BN in F-43m, interstitial H next to interstitial H, charge 0, atom: B with 4 N at 1.54 to 1.61 Å, 1.6 Å from the defect by PBEsol ΔSCF on r²SCAN geometries (remark: such values missed their lab check, which had only other elements) => B 1s XPS chemical shift relative to the defect-free host 0.25 eV